Calculated properties

According to r2SCAN+rVV10, Ba2BiNbO6 (space group C2/m, no. 12) (remark: doubtful) has a hole effective mass m_h* harmonically averaged over directions of 0.386 mₑ.